Formula  Space group  Case  Functional  Remark  Result
trigonal ordered W$_{0.5}$Mo$_{0.5}$Se$_{0.5}$S$_{1.5}$  P3m1  vacant S site, on the 1b lattice site, (x, y, z) = (1/3, 2/3, 0.43)  r2SCAN+rVV10 with HSE06 band edges  -  unpaired-spin count for q = 0 0.00; unpaired-spin count for q = -1 1; unpaired-spin count for q = -2 0.00
zinc-blende BeSe  F$\bar{4}$3m  Ga on the Be site  r2SCAN with HSE06 band edges  further charges may be stable  unpaired-spin count for q = +1 0.00; unpaired-spin count for q = 0 1
cubic AgSbF$_{6}$  Ia$\bar{3}$  vacant F site  r2SCAN with HSE06 band edges  -  unpaired-spin count for q = +1 0.00; unpaired-spin count for q = 0 1; unpaired-spin count for q = -1 0.00
Sr2Si2Se5  P21/c  Br on Se's site, site 4e at 0.33 0.51 0.29  r2SCAN+rVV10 with HSE06 band edges  -  unpaired-spin count for q = +1 0.00; unpaired-spin count for q = 0 1; unpaired-spin count for q = -1 0.00
KNdS2  R-3m  S vacancy  r2SCAN+rVV10 with HSE06 band edges  further charges may be stable  unpaired-spin count for q = +2 0.00; unpaired-spin count for q = +1 1; unpaired-spin count for q = 0 0.00
pyrite-type MgSe$_{2}$  -  F on the Se site  r2SCAN with HSE06 band edges  further charges may be stable  unpaired-spin count for q = 0 1; unpaired-spin count for q = -1 0.00
monoclinic V$_{2}$O$_{3}$(SeO$_{3}$)$_{2}$  P2$_{1}$/c  vacant vanadium site, Wyckoff position 4e at (0.39, 0.13, 0.63)  r2SCAN+rVV10 with HSE06 band edges  -  unpaired-spin count for q = +3 0.00; unpaired-spin count for q = +2 1; unpaired-spin count for q = +1 0.00; unpaired-spin count for q = -1 2; unpaired-spin count for q = -2 1; unpaired-spin count for q = -3 0.00
tetragonal Zn$_{2}$OS  I$\bar{4}$2d  Li on the Zn site  r2SCAN with HSE06 band edges  further charges may be stable  unpaired-spin count for q = 0 1; unpaired-spin count for q = -1 0.00
trigonal TlPt$_{2}$Se$_{3}$  P$\bar{3}$m1  N on the Se site  r2SCAN with HSE06 band edges  -  unpaired-spin count for q = 0 1; unpaired-spin count for q = -1 0.00
trigonal YCuTe$_{2}$  P3m1  Ni on the Cu site  r2SCAN+rVV10 with HSE06 band edges  further charges may be stable  unpaired-spin count for q = 0 1; unpaired-spin count for q = -1 0.00
AgSnO(AsO4)  C2/c  Al on Sn's site  r2SCAN with HSE06 band edges  further charges may be stable  unpaired-spin count for q = 0 1; unpaired-spin count for q = -1 0.00
double perovskite Sr$_{2}$MgMoO$_{6}$  I4/m  Mn on the Mg site  r2SCAN with HSE06 band edges  -  unpaired-spin count for q = +5 2; unpaired-spin count for q = +2 3; unpaired-spin count for q = +1 4; unpaired-spin count for q = 0 5
tetragonal YBi(PO$_{4}$)$_{2}$  I$\bar{4}$m2  Mg on the Y site  r2SCAN with HSE06 band edges  further charges may be stable  unpaired-spin count for q = 0 1; unpaired-spin count for q = -1 0.00
monoclinic SnTa$_{2}$O$_{6}$  C2/c  antisite Sn on the Ta sublattice  r2SCAN with HSE06 band edges  further charges may be stable  unpaired-spin count for q = 0 1; unpaired-spin count for q = -1 0.00
R-Nb$_{2}$O$_{5}$  -  Hf on the Nb site  r2SCAN with HSE06 band edges  further charges may be stable  unpaired-spin count for q = +2 1; unpaired-spin count for q = -1 0.00
CaHfTi2O7  P-1  Co on Hf's site, site 2i at 0.5 0.76 0.97  r2SCAN with HSE06 band edges  further charges may be stable  unpaired-spin count for q = +3 2; unpaired-spin count for q = +2 1; unpaired-spin count for q = 0 5; unpaired-spin count for q = -1 4; unpaired-spin count for q = -2 3
delafossite AgAlO$_{2}$  R$\bar{3}$m  N on the O site  r2SCAN with HSE06 band edges  -  unpaired-spin count for q = 0 1; unpaired-spin count for q = -1 0.00
Mg3Al14O24  Cm  Mg vacancy, site 2a at 0.51 0 0.76  r2SCAN with HSE06 band edges  -  unpaired-spin count for q = +2 2; unpaired-spin count for q = -1 1; unpaired-spin count for q = -2 0.00
Sr2RhSbO6  P21/c  O vacancy, site 4e at 0.25 0.72 0.46  r2SCAN with HSE06 band edges  further charges may be stable  unpaired-spin count for q = 0 0.00; unpaired-spin count for q = -1 1
orthorhombic Ba$_{2}$CaF$_{6}$  Immm  La on the Ca site  r2SCAN with HSE06 band edges  further charges may be stable  unpaired-spin count for q = +1 0.00; unpaired-spin count for q = 0 1
cubic ordered Hg$_{0.25}$Cd$_{0.75}$Se  P$\bar{4}$3m  Se interstitial  r2SCAN+rVV10 with HSE06 band edges  -  unpaired-spin count for q = +2 0.00; unpaired-spin count for q = +1 1; unpaired-spin count for q = 0 0.00
triclinic Bi$_{25}$GaO$_{39}$  P1  vacant Bi site, Wyckoff position 1a (0.25, 0.07, 0.58)  r2SCAN with HSE06 band edges  further charges may be stable  unpaired-spin count for q = +3 2; unpaired-spin count for q = +2 1; unpaired-spin count for q = -3 0.00
tetragonal BaAl$_{2}$Te$_{4}$  P4/nbm  Te interstitial  r2SCAN+rVV10 with HSE06 band edges  -  unpaired-spin count for q = +2 0.00; unpaired-spin count for q = +1 1; unpaired-spin count for q = 0 2; unpaired-spin count for q = -1 1
orthorhombic MgSn$_{2}$O$_{5}$  Cmcm  vacant O site, 8f site at (0, 0.05, 0.12)  r2SCAN with HSE06 band edges  further charges may be stable  unpaired-spin count for q = +2 0.00; unpaired-spin count for q = +1 1; unpaired-spin count for q = 0 0.00
Ba2Si5N8  Pmn21  Ba vacancy, site 2a at 0 0.12 0  r2SCAN with HSE06 band edges  further charges may be stable  unpaired-spin count for q = +2 0.00; unpaired-spin count for q = -1 1; unpaired-spin count for q = -2 0.00
NZP-type RbZr$_{2}$(PO$_{4}$)$_{3}$  -  vacant Rb site  r2SCAN with HSE06 band edges  further charges may be stable  unpaired-spin count for q = 0 1; unpaired-spin count for q = -1 0.00
monoclinic CaMgGe$_{2}$O$_{6}$  C2/c  Li on the Mg site  r2SCAN with HSE06 band edges  -  unpaired-spin count for q = +3 0.00; unpaired-spin count for q = +2 1; unpaired-spin count for q = +1 0.00; unpaired-spin count for q = 0 1; unpaired-spin count for q = -1 0.00
orthorhombic ZnSiN$_{2}$  -  antisite N on the Zn sublattice  r2SCAN with HSE06 band edges  -  unpaired-spin count for q = +2 1; unpaired-spin count for q = +1 0.00; unpaired-spin count for q = 0 1; unpaired-spin count for q = -1 2; unpaired-spin count for q = -2 1; unpaired-spin count for q = -3 0.00
antifluorite Na$_{2}$Se  -  Se interstitial  r2SCAN+rVV10 with HSE06 band edges  further charges may be stable  unpaired-spin count for q = +2 0.00; unpaired-spin count for q = 0 0.00; unpaired-spin count for q = -1 1; unpaired-spin count for q = -2 0.00
chalcopyrite AgGaSe$_{2}$  -  antisite Ga on the Se sublattice  r2SCAN+rVV10 with HSE06 band edges  further charges may be stable  unpaired-spin count for q = +3 0.00; unpaired-spin count for q = +1 0.00; unpaired-spin count for q = 0 1; unpaired-spin count for q = -1 0.00
Ca5(BO3)3F  Cm  Ca vacancy, site 4b at 0.11 0.38 0.29  r2SCAN with HSE06 band edges  -  unpaired-spin count for q = -1 1; unpaired-spin count for q = -2 0.00
cubic Y$_{3}$Ga$_{5}$O$_{12}$  Ia$\bar{3}$d  antisite Ga on the Y sublattice  r2SCAN with HSE06 band edges  further charges may be stable  unpaired-spin count for q = +1 1; unpaired-spin count for q = 0 0.00; unpaired-spin count for q = -2 0.00